compound; symmetry; case; functional; remark; result
otherwise H-passivated (110) surface of Si; -; gain peak (mostly the antisymmetric stretch of H bonded to two Si) in the infrared difference spectrum (after less before, reacting groups only, field normal to the surface, 20 cm-1 line width) of the step SiH3* → SiH* + H2(g) (at two bonded surface atoms (Si-SiH3 and Si-H)), 1.3 nm² surface cell; r²SCAN+rVV10; the product may have lower forms; harmonic frequency 1567 1/cm
alpha-Al2O3; -; C–C complex (C_Al–C_Al), charge +2, Ci symmetry, local vibrational mode: the 3rd highest of 6, shared by the defect's C and C; RPBE at r²SCAN's lattice; its lab check passed, but had no case like this; harmonic vibrational frequency 1303 1/cm
amorphous SiO2 with 4.1 OH per nm²; -; "band of the antisymmetric C-H stretch of CH2 bonded to two C (mixed with the antisymmetric C-H stretch of CH2 bonded to C and Si; one mode per cell) at the reacting site after the step O-H* + Si(nPr)(OMe)3 → O-Si(nPr)(OMe)2* + MeOH, 1.5 nm² cell"; r²SCAN+rVV10; "such values missed their lab check in r2SCAN+rVV10; one small patch, and a learned potential made the glass; the product may have lower forms"; "harmonic frequency 3052 1/cm; anharmonic wavenumber estimated from a Morse potential 2921 1/cm; harmonic frequency ω of the deuterated analog (D for H) 2261 1/cm"
β-Si3N4(0001) surface terminated with 6.0 NH2 and 6.0 NH per nm²; -; "band of the antisymmetric N-H stretch of hydrogen-bonded NH2 bonded to Si (one mode per cell) at the reacting site before the step N-MoF5* + NH3 → N-MoF4(NH2)* + HF (earlier: MoF6 binds at N-H and loses F as HF; one surface proton had also moved), 1.5 nm² surface cell"; rev-vdW-DF2; such values missed their lab check in r2SCAN+rVV10; harmonic frequency 3468 1/cm
hydroxylated hexagonal La2O3(0001) surface with 10.0 OH/nm²; -; "band of the bend of OH bonded to three La (mixed with the bend of OH bonded to two La; the 5th highest in wavenumber of 6 such; 6 modes per cell), 1.2 nm² surface cell"; r²SCAN+rVV10; "such values missed their lab check in r2SCAN+rVV10; one of several forms of this termination"; "ω_harm (intensity-weighted mean) 515 1/cm; harmonic frequency ω of the deuterated analog (D for H) 406 1/cm"
gaseous NbF3⁻; -; doublet, anion of: niobium trifluoride; ωB97X-D3(BJ); a ground state's spin is unsure; "harmonic frequency 1 of 6 (lowest to highest) 34 1/cm; harmonic frequency 2 of 6 (lowest to highest) 140 1/cm; harmonic frequency 3 of 6 (lowest to highest) 158 1/cm; harmonic frequency 4 of 6 (lowest to highest) 531 1/cm; harmonic frequency 5 of 6 (lowest to highest) 573 1/cm; harmonic frequency 6 of 6 (lowest to highest) 628 1/cm"
monoclinic HfO2; P21/c; interstitial H next to interstitial N, charge 0, C1 symmetry, local vibrational mode: the 2nd highest of 4, a bend or wag of H across its bond to N; PBEsol at r²SCAN's lattice; -; harmonic vibrational frequency 1396 1/cm
2H-MoS2; P6_3/mmc, #194; Ta–O complex (Ta_Mo–O_S), 2H polytype, at the measured lattice, charge -1, Cs symmetry, local vibrational mode: the 2nd highest of 3; RPBE; may lie within the host's longitudinal optical band; harmonic vibrational frequency 477 1/cm
wurtzite GaN; -; H–Mn complex (H_i–Mn_Ga), charge +1, Cs symmetry, local vibrational mode: the highest of 4, mainly a stretch of N-H; HSE06 at r²SCAN's lattice; -; harmonic vibrational frequency 3551 1/cm
diamond-cubic Ge; -; P–Ga complex (P_Ge–Ga_Ge), at the measured lattice, charge 0, C3v symmetry, local vibrational mode: the highest of 2, 2-fold degenerate; HSE06; -; harmonic wavenumber for a supercell of 64 lattice sites with single-k-point sampling 352 1/cm